Calculated properties

Crystal  Symmetry  Theory  Result
LiCu2AsS4  I-42m  DFT (r2SCAN)  harmonic mean of the directional hole effective masses 0.484 m_e
ordered Sr2.5Ca0.5Ga2As4  #5  r2SCAN+D3(BJ)  harmonic mean of the directional hole effective masses 0.266 m_e; mixing enthalpy with respect to C2/c Ca3Ga2As4 and C2/c Sr3Ga2As4 -7.716 meV/atom